First-principles data

1. HfTiSe2Te2 (Cm), sheet, 1 layer: r2SCAN-L density of states N(E) averaged over approximately EF ± 0.2 eV 0.250 states/eV per atom
2. LaCu2InO4 (P-3m1), (11-20) surface, 3.6 Å film: HSE06 VBM depth below vacuum 5.12 eV
3. Hf12Zn11CoN4 (R3m): vdW-DF3-opt1 (remark: doubtful: the average over energy may be far from the value at the Fermi level itself, and can even change the other way) density of states N(E) averaged over approximately EF ± 0.4 eV 0.581 states/eV per atom
4. Pd2Ni2AsP (P4mm): PBEsol incompressibility 179 GPa
5. tetragonal Ni3Pt3Fe4Mn2 (P4mm): r²SCAN incompressibility 180 GPa
6. Zr5AgIn4 (P4/mmm): PBEsol density of states N(E) averaged over approximately EF ± 0.4 eV 0.680 states/eV per atom
7. CuAl2Se4 (I-42m), S substituting for Se, 1 in 20: HSE06 density of states N(E) averaged over approximately EF ± 0.4 eV 0.374 states/eV per atom
8. tetragonal ScYTe (100) surface (P4/nmm), film thickness 12.6 Å: r2SCAN+SOC theoretical Eg 0.00 eV